First-principles data

CdCs$_2$I$_3$Cl [Immm, #71] by r2SCAN+rVV10 -> electron effective mass along the b axis 0.36 m_0, electron mass parallel to the a-axis 0.46 m_0, effective electron mass in the c direction 0.82 m_0
C$_{15}$H$_{16}$BrNO$_4$ [P2$_1$, #4] by r2SCAN+rVV10 -> m$_e$* at 3° from a 1.8 m_0, electron effective mass along the b axis 3.9 m_0, conduction-band effective mass at 3° from the normal to the (001) plane 6.9 m_0
NpTl$_4$Te$_4$ [C2/m, #12] by r2SCAN+rVV10 -> electron mass 22° off the [101] direction 3.1 m_0, electron effective mass along the b axis 3.5 m_0, electron mass 3° off the [10$\bar{1}$] direction 7.9 m_0
C$_6$H$_{12}$CaO$_{12}$S$_2$ [P$\bar{1}$, #2] by r2SCAN+rVV10 -> conduction-band effective mass at 2° to the b direction 5.8 m_0, m$_e$* at 4° from a 7.9 m_0, conduction-band effective mass at 4° from the normal to the (001) plane 29 m_0
C$_5$H$_5$N$_9$ [P$\bar{1}$, #2] by r2SCAN+rVV10 -> electron effective mass at 17° from the normal to the bc plane 1.8 m_0, conduction-band effective mass at 18° to the b direction 4.7 m_0, conduction-band effective mass at 15° from the normal to the (001) plane 18 m_0
TcTlCsF$_6$ [P4$_2$nm, #102] by r2SCAN -> effective electron mass in the c direction 35 m_0
Mo$_5$FeMg$_4$Sr$_{10}$O$_{30}$ [P$\bar{1}$, #2] by r2SCAN+U -> electron mass 5° off the [110] direction 1.2 m_0, electron mass 10° off the [1$\bar{1}$0] direction 2.5 m_0, conduction-band effective mass at 8° from the normal to the (001) plane 4.8 m_0
PaScLiSe$_4$ [Imma, #74] by r2SCAN+rVV10 -> electron mass parallel to the a-axis 0.79 m_0, effective electron mass in the c direction 0.98 m_0, electron effective mass along the b axis 1.2 m_0
ScLa$_2$Cs$_3$Se$_6$ [C2/m, #12] by r2SCAN+rVV10 -> electron effective mass along the b axis 0.58 m_0, effective mass of electrons normal to the (100) plane 0.59 m_0, effective electron mass in the c direction 0.71 m_0
Cr$_2$Ca$_3$O$_7$ [I4/mmm, #139] by r2SCAN+U -> in-plane electron effective mass m*$_{ab}$ 19 m_0, effective electron mass in the c direction 42 m_0
SnSr$_2$Se$_3$ [Immm, #71] by r2SCAN+rVV10 -> electron effective mass along the b axis 0.066 m_0, electron mass parallel to the a-axis 1.5 m_0, effective electron mass in the c direction 6.4 m_0
C10H9Br4N3Pt [P21/m] by r2SCAN+rVV10 -> electron effective mass along [101] 0.17 m_0, electron effective mass along the b axis 13 m_0, electron mass 10° off the [10$\bar{1}$] direction 19 m_0
CaCrC$_2$O$_6$ [P$\bar{1}$, #2] by r2SCAN+U -> m$_e$* at 8° from a 2.5 m_0, conduction-band effective mass at 18° from the normal to the (001) plane 11 m_0
KW$_2$O$_9$As [P2$_1$2$_1$2$_1$, #19] by r2SCAN -> electron mass parallel to the a-axis 0.65 m_0, effective electron mass in the c direction 13 m_0, electron effective mass along the b axis 40 m_0
monoclinic W$_2$GdKO$_8$ by r2SCAN -> conduction-band effective mass at 4° from the normal to the (001) plane 1.3 m_0, m$_e$* at 4° from a 6.2 m_0, electron effective mass along the b axis 24 m_0
FrK4Br5 [Immm] by r2SCAN+rVV10 -> electron mass parallel to the a-axis 0.37 m_0, electron effective mass along the b axis 0.38 m_0, effective electron mass in the c direction 0.41 m_0
LiHSO$_4$ [P2$_1$/c, #14] by r2SCAN+rVV10 -> electron effective mass along the b axis 0.56 m_0, m$_e$* at 40° from a 0.63 m_0, conduction-band effective mass at 40° from the normal to the (001) plane 0.64 m_0
HfInF$_5$ [Immm, #71] by r2SCAN+rVV10 -> electron effective mass along the b axis 0.45 m_0, electron mass parallel to the a-axis 0.66 m_0, effective electron mass in the c direction 0.82 m_0
FeZnF$_4$ [Cmmm, #65] by r2SCAN+U -> effective electron mass in the c direction 0.47 m_0, electron mass parallel to the a-axis 0.48 m_0, electron effective mass along the b axis 0.54 m_0
C$_{10}$H$_{10}$Cl$_2$N$_2$S$_2$Zn [C2/c, #15] by r2SCAN+rVV10 -> electron effective mass at 21° from the normal to the bc plane 4.3 m_0, electron effective mass along the b axis 4.6 m_0, electron mass 6° off the [10$\bar{1}$] direction 7.8 m_0
MnFeP$_2$O$_8$ [P2$_1$/m, #11] by r2SCAN+U -> electron effective mass along the b axis 0.71 m_0, electron mass parallel to the a-axis 16 m_0
Zn$_2$PbF$_6$ [P$\bar{3}$1m, #162] by r2SCAN -> in-plane electron effective mass m*$_{ab}$ 0.58 m_0, effective electron mass in the c direction 0.62 m_0
C$_{12}$H$_{14}$I$_6$N$_2$ [P$\bar{1}$, #2] by r2SCAN+rVV10 -> conduction-band effective mass at 14° to the b direction 2.9 m_0, conduction-band effective mass at 19° from the normal to the (001) plane 4.5 m_0, electron effective mass at 15° from the normal to the bc plane 20 m_0
C8H14O4 [P21/c] by r2SCAN+rVV10 -> electron effective mass along the b axis 3.7 m_0, electron effective mass at 8° from the c axis 7.8 m_0, electron effective mass at 8° from the normal to the bc plane 14 m_0